With r²SCAN+rVV10, we obtain for Au(111) on top of CaMoO4(001) (scheelite type) (remark: this method failed a lab check: a work of adhesion's change between two substrates) a work of separation W_sep of 0.480 J m-2, a work of adhesion (lesser of the work of separation and twice the metal surface energy) of 0.476 J m-2 and a wetting angle of 128 degrees.
Calculations on a film of Fm-3m Pt(111) on P63/mmc Cd(0001) with r²SCAN+rVV10 yield a work of separation W_sep of 2.85 J m-2, a minimum distance across the interface d_min of 2.64 Å and a contact potential V_c of 1.97 eV.
With r2SCAN, we obtain for 2H-AgAlO2 a theoretical density of 6.29 g/cc, an energy above the convex hull of competing phases of -59 meV atom⁻¹ and a cohesion energy of 5.22 eV atom⁻¹.
Calculations on the 2D heterostructure HfNI/PbBi2Te4 with r²SCAN+rVV10 with HSE06 band edges (remark: this method failed a lab check: barrier for holes) yield a VBM of the bottom layer relative to the top layer of -0.318 eV.
Calculations on a P-4m2 AlInAs2(100) [zincblende (110)]/F-43m GaAs(110) junction with r²SCAN+rVV10 with HSE06 band edges yield a VBM of the film relative to the substrate of -0.138 eV and a CBM of the film relative to the substrate of -0.0457 eV.
Calculations on Pm-3m LaPb3(100) on Pnma Ca2Ge(001) with r²SCAN+rVV10 with HSE06 band edges (remark: this method failed a lab check: a barrier's change between two metals on one substrate) yield an electron Schottky barrier of 0.584 eV and a hole Schottky barrier of 0.111 eV.
Calculations on the junction between MgS1−xSex (x = 0.6875) and CdS1−xTex (x = 0.3125) on InP(001) with HSE06 with spin–orbit coupling yield a CBM of the second layer relative to the first layer of -1.24 eV, a VBM of the first layer relative to the second layer of -1.27 eV, a theoretical band gap E_g of the first layer of 3.65 eV and a theoretical band gap E_g of the second layer of 1.15 eV.
With HSE06 with spin–orbit coupling, we obtain for the junction between Si1−xGex (x = 0.59375) and Si1−xGex (x = 0.40625) on Si0.5Ge0.5(001) a CBM of the second layer relative to the first layer of -0.187 eV, a VBM of the first layer relative to the second layer of 0.156 eV, a theoretical band gap E_g of the first layer of 0.955 eV and a theoretical band gap E_g of the second layer of 0.924 eV.